The tungsten-vacancy pair (W(Hf)–V(Hf)) in baddeleyite-type HfO₂ (net spin 0 μB at charge 0 and 1 μB at charge -1) was studied in HISS (remark: one charge is never the lowest (negative U); the host also self-traps holes; such values missed their lab check), where its vertical photoionization energy for hole emission from charge state 0 equals 5.10 eV.
A vanadium-on-silicon substitution paired with a native carbon interstitial in 4H-SiC in No. 186 (4H polytype, charge +1, spin 1, on the quasi-cubic site of Si, about C3v symmetry, nucleus: C with 4 Si at 1.85 to 1.89 Å, 3.89 Å from the atom with the most spin, mean of 6 alike) was studied in DD-PBE0 on HSE06 geometries (remark: the ground state is unsure), where its A_iso(¹³C) equals 3.67 MHz, its dipolar part of the ¹³C hyperfine interaction, (A∥ − A_iso)/2 equals 0.79 MHz and its Voronoi atomic spin population ρ equals 0.012 electrons.